Computed values

the aqueous conversion of [WO2(OH)2(H2O)2] (distorted octahedral, singlet) to [WO2(OH)2(H2O)] (trigonal bipyramidal, singlet), balanced by liquid water; PBE0-D3(BJ)/SMD//B3LYP-D4 with no outer waters (remark: not checked against measurements); standard Gibbs energy change at 25 °C -3.0 kJ/mol
aqueous conversion of [Ba(C2H4NO2)(H2O)8]⁺ (distorted tricapped trigonal prismatic, singlet, ligand bound by 1 carboxyl O) to [Ba(C2H4NO2)(H2O)6]⁺ (dodecahedral, singlet, ligand bound by 2 carboxyl O), balanced by liquid water; ligand, in any protonation state: glycinate; r2SCAN-D4/SMD//B3LYP-D4 with no outer waters (remark: not checked against measurements); standard Gibbs energy change at 25 °C 7.1 kJ/mol
aqueous conversion of [Ru(NH3)(OH)4(H2O)] (octahedral, triplet) to [Ru(NH3)(OH)4(H2O)] (octahedral, singlet); r2SCAN-D4/SMD//B3LYP-D4 with no outer waters (remark: not checked against measurements); standard Gibbs energy change at 25 °C 30.6 kJ/mol
aqueous conversion of [Ni(C3H6NO3)(H2O)4]⁺ (octahedral, triplet, ligand bound by 1 amine N and 1 carboxyl O, protonated at alcohol O) to [Ni(C3H6NO3)(H2O)3]⁺ (octahedral, triplet, ligand bound by 1 alcohol OH, 1 amine N and 1 carboxyl O, protonated at coordinated alcohol O), balanced by liquid water; ligand, in any protonation state: L-serinate; r2SCAN-D4/SMD//B3LYP-D4 with no outer waters (remark: not checked against measurements); standard Gibbs energy change at 25 °C 0.4 kJ/mol
aqueous conversion of [Ru(NH2OH)2(H2O)4]³⁺ (octahedral, doublet, ligand bound by 1 O on N and 1 amine N, protonated at O on N and amine N) to [Ru(NH2OH)2(H2O)4]³⁺ (octahedral, doublet, ligand bound by 2 amine N, protonated at O on N ×2), ligand, in any protonation state: hydroxylamine; LC-ωPBE-D3(BJ)/SMD//B3LYP-D4 with no outer waters (remark: not checked against measurements); standard Gibbs energy change at 25 °C 0.7 kJ/mol
aqueous conversion of [FeCl(OH)(H2O)4] (octahedral, quintet) to [FeCl(OH)(H2O)2] (tetrahedral, quintet), water gained or lost referenced to the liquid; r2SCAN-D4/SMD//B3LYP-D4 with no outer waters (remark: not checked against measurements); standard Gibbs energy change at 25 °C -11.9 kJ/mol
the aqueous conversion of [Fe(C2H8N2)(OH)(H2O)3]²⁺ (octahedral, sextet, ligand bound by 2 amine N) to [Fe(C2H8N2)(OH)(H2O)2]²⁺ (trigonal bipyramidal, sextet, ligand bound by 2 amine N), balanced by liquid water; ligand, in any protonation state: ethylenediamine; PBE0-D3(BJ)/SMD//B3LYP-D4 with no outer waters (remark: not checked against measurements); standard Gibbs energy change at 25 °C 16.4 kJ/mol
aqueous conversion of [La(OH)2(H2O)5]⁺ (distorted pentagonal bipyramidal, singlet) to [La(OH)2(H2O)3]⁺ (square pyramidal, singlet), water gained or lost referenced to the liquid; ωB97M-V/SMD//B3LYP-D4 with no outer waters (remark: not checked against measurements); standard Gibbs energy change at 25 °C -11.3 kJ/mol
aqueous conversion of [Cu(CH4N2O)(H2O)2]⁺ (T-shaped, singlet, ligand bound by 1 carbonyl O) to [Cu(CH4N2O)(H2O)3]⁺ (tetrahedral, singlet, ligand bound by 1 amide N), balanced by liquid water; ligand, in any protonation state: urea; ωB97M-V/SMD//B3LYP-D4 with 12 explicit outer waters and a learned potential's vibrations (remark: not checked against measurements; unsure by about 10 kJ/mol); standard Gibbs energy change at 25 °C 16.0 kJ/mol
aqueous conversion of [Hf(C3H6NO2)(OH)3(H2O)] (distorted octahedral, singlet, ligand bound by 1 amine N and 1 carboxyl O) to [Hf(C3H7NO2)(OH)4] (trigonal bipyramidal, singlet, ligand bound by 1 carboxyl O, protonated at amine N), balanced by liquid water; ligand, in any protonation state: β-alaninate; LC-ωPBE-D3(BJ)/SMD//B3LYP-D4 with no outer waters (remark: not checked against measurements); standard Gibbs energy change at 25 °C 23.2 kJ/mol
aqueous conversion of [Ba(C6H5O7)(H2O)5]⁻ (dodecahedral, singlet, ligand bound by 1 alcohol OH and 2 carboxyl O, protonated at coordinated alcohol O) to [Ba(C6H5O7)(H2O)7]⁻ (capped square antiprismatic, singlet, ligand bound by 2 carboxyl O, protonated at alcohol O), balanced by liquid water; ligand, in any protonation state: citrate; ωB97M-V/SMD//B3LYP-D4 with 12 explicit outer waters and a learned potential's vibrations (remark: not checked against measurements; unsure by about 10 kJ/mol); standard Gibbs energy change at 25 °C 5.0 kJ/mol
the aqueous conversion of [Sr(NH2OH)(H2O)7]²⁺ (dodecahedral, singlet, ligand bound by 1 amine N, protonated at O on N) to [Sr(NH2OH)(H2O)7]²⁺ (dodecahedral, singlet, ligand bound by 1 O on NH, protonated at coordinated O on N), ligand, in any protonation state: hydroxylamine; LC-ωPBE-D3(BJ)/SMD//B3LYP-D4 with no outer waters (remark: not checked against measurements); standard Gibbs energy change at 25 °C 10.0 kJ/mol
the aqueous conversion of [Cu(C3H4N2)2(H2O)4]²⁺ (octahedral, doublet, ligand bound by 2 ring N, protonated at ring N ×2) to [Cu(C3H4N2)2(H2O)3]²⁺ (square pyramidal, doublet, ligand bound by 2 ring N, protonated at ring N ×2), balanced by liquid water; ligand, in any protonation state: pyrazole; ωB97M-V/SMD//B3LYP-D4 with no outer waters (remark: not checked against measurements); standard Gibbs energy change at 25 °C 2.0 kJ/mol
aqueous conversion of [Ba(C2H4NO2)(H2O)8]⁺ (distorted tricapped trigonal prismatic, singlet, ligand bound by 1 carboxyl O) to [Ba(C2H4NO2)(H2O)9]⁺ (bicapped square antiprismatic, singlet, ligand bound by 1 carboxyl O), balanced by liquid water; ligand, in any protonation state: glycinate; PBE0-D3(BJ)/SMD//B3LYP-D4 with no outer waters (remark: not checked against measurements); standard Gibbs energy change at 25 °C 29.1 kJ/mol
aqueous conversion of [Ce(NH3)(H2O)8]⁴⁺ (tricapped trigonal prismatic, singlet) to [Ce(NH3)(H2O)7]⁴⁺ (square antiprismatic, singlet), water gained or lost referenced to the liquid; r2SCAN-D4/SMD//B3LYP-D4 with no outer waters (remark: not checked against measurements); standard Gibbs energy change at 25 °C 7.8 kJ/mol
the aqueous conversion of [Sn(C2H3N3)(OH)(H2O)2]⁺ (distorted seesaw, singlet, ligand bound by 1 ring N, protonated at ring N) to [Sn(C2H3N3)(OH)(H2O)3]⁺ (square pyramidal, singlet, ligand bound by 1 ring N, protonated at ring N), balanced by liquid water; ligand, in any protonation state: 1,2,4-triazole; r2SCAN-D4/SMD//B3LYP-D4 with no outer waters (remark: not checked against measurements); standard Gibbs energy change at 25 °C 11.2 kJ/mol